{"formula": "Ca3Mg3Sb4", "sg": "R3m", "xc": "DFT (r2SCAN)", "formation energy [eV/atom]": -0.9}
{"formula": "Li2Cu2O3", "sg": "P4/mmm, no. 123", "xc": "DFT (r2SCAN)", "formation energy [eV/atom]": -1.2}